{"formula": "CsAuSe", "sg": "No. 63", "case": "+2.25% equibiaxial strain in (001)", "xc": "PBE0@PBE", "calculated band gap [eV]": 3.2}
{"formula": "ScAl2B5N8", "sg": "No. 8", "xc": "PBE0", "calculated band gap [eV]": 4.4}
{"formula": "GeC7", "sg": "No. 187", "xc": "PBE+D3(BJ)", "calculated band gap [eV]": 0.0}
{"formula": "Rb2PbO2", "sg": "No. 19", "xc": "HSE06@PBE", "calculated band gap [eV]": 3.5}